Formula  Space group  Case  Functional  Result
RhIr7  Fm-3m  Au-for-Ir substitution (AuIr) (next to 10 Ir and 2 Rh), 1 in 28  r²SCAN  lattice constant a 7.693 Å; mean distance from the doped site to its 12 nearest neighbours 2.764 Å; change in volume per atom 0.625 %
MnHf2B2  P4/mbm  -  GGA-PBEsol  lattice constant a 6.017 Å; lattice constant c 3.328 Å; density 11.95 g/cm³; mean distance to the nearest neighbour 2.192 Å; shortest distance between two atoms 1.820 Å
AlZn4Ca2Ge3  P-4m2  Ag-for-Zn substitution (AgZn) (site 3 of 3), 1 in 16  r²SCAN  lattice constant a 4.160 Å; lattice constant c 10.95 Å; mean distance from the doped site to its 5 nearest neighbours 2.603 Å; change in volume per atom 0.310 %
Ba2AgIn2  C2/m  Cd substituting for In (3-fold site), 1 in 12  r²SCAN  lattice constant a 12.79 Å; lattice constant b 5.326 Å; lattice constant c 10.31 Å; mean distance from the doped site to its 3 nearest neighbours 2.911 Å; change in volume per atom -0.352 %
Mo4TaTi  Cmmm  -  r²SCAN  lattice constant a 4.469 Å; lattice constant b 9.612 Å; lattice constant c 4.467 Å; density 10.60 g/cm³; mean distance to the nearest neighbour 2.715 Å; shortest distance between two atoms 2.681 Å
Ga2ZnCoSc4  R-3m  -  r²SCAN  lattice constant a 4.666 Å; lattice constant c 22.81 Å
Ge4SSe3  Pm  -  r2SCAN+rVV10  lattice constant a 9.015 Å; lattice constant b 3.756 Å; lattice constant c 11.76 Å
Pd3Co11  P3m1  Zn-for-Co substitution (ZnCo) (site 9 of 11), 9.09% Zn  GGA-PBEsol  lattice constant a 2.565 Å; lattice constant c 28.55 Å; mean distance from the doped site to its 12 nearest neighbours 2.586 Å; change in volume per atom 1.472 %